| formula | space group | system | functional | remark | result |
|---|---|---|---|---|---|
| Cu3HgCo4S8 | R-3m, no. 166 | - | HSE06 | - | theoretical E_gap 0.0 eV |
| α-silver gallium oxide | - | substitutional vanadium impurity at the Ag site, 1 in 7 | mBJ | - | net spin magnetic moment per cell 2 μB; maximum site-projected spin moment 1.925 μB |
| AuIn8Bi2 | - | film with its surfaces parallel to the (100) planes, about 8 Å thick (on the ordered crystal's own axes), with Ag for the outermost In | PBEsol | - | mean NN distance 2.953 Å; thickness excluding van der Waals radii 5.008 Å; minimum distance d_min from a substitution site to any atom in the rest of the slab 2.895 Å |
| BaPdCl4(010) surface | Pbcn, no. 60 | 18.6 Å film | r2SCAN | - | theoretical E_gap 1.6 eV |
| MnB | Cmcm | (100) surface, 5.8 Å film | HSE06 | - | net magnetic moment μ 1.7 μB per atom |
| CaTi2N3 | Immm, no. 71 | - | PBEsol | - | B_0 180 GPa |
| FePt4Pd | - | (101) film, about 11 Å thick, with Ni for the outermost Pt | r2SCAN | - | density of states within about 0.2 eV of the Fermi energy 0.825 states/eV per atom; electron spin polarization in an energy window around E_F -38.74 %; maximum site-projected spin moment 3.411 μB |
| ordered AlAs0.5Sb0.5(11-20) surface | P3m1, no. 156 | 6.3 Å film | vdW-DF3-opt1 | doubtful: it includes the strain energy of another functional's geometry | surface energy γ 0.7 J m⁻² |